DFT results

Formula & Symmetry & Method & Density ρ [g/cm3] & Energy relative to the most stable decomposition products [meV/atom] & Cohesion energy [eV per atom] & experiment \\
\hline
BiSI & Pmmn & r2SCAN & 5.39 & 22 & 2.63 & BiSI (paraelectric phase I, Pnma): density = 6.75 g/cm³ (X-ray density) \\